Simulation summary

crystal, symmetry, case, functional, mass-weighted displacement ΔQ between charge states +3 and +2 [amu^½ Å], "max. atomic displacement, +3/+2 [Å]"
monoclinic HfO2, P2_1/c, "Hf interstitial, spin state with total moment 1 μB for defect charge +3 and 0 μB for defect charge +2", HSE, 2.95, 0.15